Computed values

At the M11 level, ZrSiC2 in P63mc (-2.25% biaxial strain in the (0001) plane, other dimensions held) shows a theoretical VBM–CBM gap of 5.78 eV.